We ran r2SCAN+rVV10 on SrCu3 [R-3m] (remark: doubtful: it includes the strain energy of another functional's geometry) and found that its E_f is -0.04 eV/atom.